Computed values

| Compound | Space group | System | Theory | Remark | Result |
|---|---|---|---|---|---|
| Al₄RhRu₃(110) surface | No. 123 | film thickness 4.2 Å | PBEsol | - | specific surface energy 2.62 J m-2 |
| UV2O6 | P-31m | Nb substituting for V, 16.7% Nb | HSE06 | doubtful | DOS within ~0.4 eV of EF 0.121 states/eV per atom; spin polarization around the Fermi energy 100 % |